Computed values

r2SCAN gives Cu6Sn5 [C2/c] an rms vibrational amplitude of copper along a single axis at T = 0 K of 0.047 Å and an rms vibrational amplitude of tin along a single axis at T = 0 K of 0.039 Å.
r2SCAN predicts that banalsite (Na2BaAl4Si4O16) [No. 45] has an rms vibrational amplitude of sodium along a single axis at T = 0 K of 0.068 Å, an rms vibrational amplitude of barium along a single axis at T = 0 K of 0.037 Å, an rms vibrational amplitude of aluminum along a single axis at T = 0 K of 0.044 Å, an rms vibrational amplitude of silicon along a single axis at T = 0 K of 0.042 Å and an rms vibrational amplitude of oxygen along a single axis at T = 0 K of 0.059 Å.